reaction Rh(C2H4)2(Cp)* → Rh(C2H4)2* + (Cp)* on Rh(211) precovered with 11.2 H per nm², slab cell with a surface area of 1.78 nm² by optB88-vdW//rev-vdW-DF2 (remark: the same calculation in rev-vdW-DF2 missed its lab check on clean surfaces' barriers; no saddle, as the path falls straight to the products) => apparent activation energy along the proposed path, relative to the reactant in the gas phase -1.87 eV